Computed values

At the r2SCAN level, CuZn2As2O8 [P-1, no. 2] shows a maximum site-projected spin moment of 0.688 μ_B.
According to PBEsol, the (11-20) surface of CdZnS2 [P3m1] (5.9 Å film) has an electron affinity of 3.91 eV.
At the PBE level, a (111)-cut slab of Ni3Pd (≈8 Å thick, Ni → Co substitution at the outermost Ni sites) shows a DOS within ~0.2 eV of EF of 1.300 states/eV per atom, a DOS spin polarization near EF of -77.74 % and a maximum site-projected spin moment of 1.902 μ_B.
According to PBE, the (11-20) surface of Ge5Si2C [P3m1] (3.8 Å film) has an ionization potential of 4.73 eV.
According to HSE06@PBE, KNa2AuO2 [Pnnm, no. 58] has a computed min. direct gap of 3.557 eV.
According to r2SCAN, Sb incorporated on the Te sublattice (next to 4 Cd) in MgCdZnTe3 [P3m1, no. 156] (1 of 18 replaced) (remark: doubtful: the moment doesn't fit the electron count, so bands are partly filled on this k-mesh) has a net spin magnetisation per cell of 0.556 μ_B and a maximum site-projected spin moment of 0.104 μ_B.
According to r2SCAN, As substituting for Se in WMoS3Se [P3m1] (1 in 4) (remark: doubtful: the moment doesn't fit the electron count, so bands are partly filled on this k-mesh) has a net spin magnetisation per cell of 0.611 μ_B and a maximum site-projected spin moment of 0.103 μ_B.
According to PET-MAD-S 1.6 (machine-learned potential), a neutral S vacancy defect (next to 1 Mo and 2 Re) in MoRe3S4Te4 [R3m, no. 160] (24-atom supercell, elemental reference states) has an E_form of 3.38 eV.
At the LDA level, sodium tetrachlorobismuthate [C2/m, no. 12] shows a Hill shear modulus of 9.62 GPa, an aggregate Young's modulus Y (VRH) of 25.14 GPa and a Poisson's ratio νH in the Hill approximation of 0.307.
According to GLLB-SC, SnPb2Mg3Se6 [C2/m, no. 12] has a reciprocal of the direction-averaged inverse hole effective mass of 0.307 mₑ.
According to optB88-vdW, WMoO6 [Amm2] has a computed Eg of 0.00 eV.
At the LDA level, corundum-type indium sesquioxide shows an elastic tensor component C44 of 62.67 GPa, a Poisson's ratio νH in the Hill approximation of 0.336, a vL (polycrystal) of 5.971 km s⁻¹, a polycrystalline shear wave velocity of 2.968 km s⁻¹ and an elastic-constant Debye temperature TD of 426.1 K.
According to PBEsol, CoNi2Si6 [P-3m1, no. 164] has a DOS within ~0.4 eV of EF of 0.209 states/eV per atom.
According to PBEsol, RbTiPBr2 [P-6m2] (remark: without LO-TO splitting) has a highest phonon wavenumber at q = 0 (without LO–TO splitting) of 324 cm^-1.
At the PET-OMat-S (machine-learned potential) level, In5GaP3As3 [P31m, no. 157] shows a vL (polycrystal) of 4.337 km s⁻¹, a polycrystalline shear wave velocity of 2.432 km s⁻¹ and an elastic-constant Debye temperature TD of 268.6 K.
At the PBE level, a neutral O vacancy defect (site 1 of 4) in ordered Ge0.5Si0.5O2 [Pc, no. 7] (supercell of 24 atoms) shows a mean outward displacement of first-shell atoms from the defect site of -0.244 Å and a largest host-atom relaxation distance of 0.658 Å.
According to LDA, SiWO4 [P-4m2, no. 115] has a DOS within ~0.4 eV of EF of 0.403 states/eV per atom.
At the LDA level, the wurtzite indium(III) phosphide(10-10) surface [P63mc, no. 186] (slab thickness = 14.6 Å) shows an ionization potential of 5.23 eV. In experiments on InP (F-43m), the ionisation energy is 5.75 eV.
At the r2SCAN level, a neutral Zn-on-Ag antisite defect in ZnAg3 [P63/mmc, no. 194] (Ag-rich case, periodic cell with 24 atoms) shows an E_form of 0.03 eV.
At the PBEsol level, Ga substituting for Al (site 2 of 4) in AgAl [Pm] (1 in 16) shows an energy of substitution of 0.09 eV.
At the PBE level, BaSrBi5Sb [P4/mmm, no. 123] shows an E_form of -0.53 eV atom⁻¹.
At the LDA level, the LaCo2Ge(11-20) surface [R-3m, no. 166] (slab thickness = 6.1 Å) shows an average nearest-neighbour interatomic distance of 2.345 Å, a distance between the top and bottom atomic planes of the slab of 4.375 Å and a separation of the closest pair of atoms of 2.248 Å.
At the LDA level, the InGaTe5(100) surface [I-4, no. 82] (slab thickness = 4.0 Å) (remark: doubtful: the cell's symmetry or starting geometry may have kept it from a lower structure) shows an electron work function of 4.89 eV.
According to SCAN, ordered Hf0.5Ti0.5Si0.5Ge0.5 [Pmmm, no. 47] has a DOS within ~0.4 eV of EF of 0.507 states/eV per atom.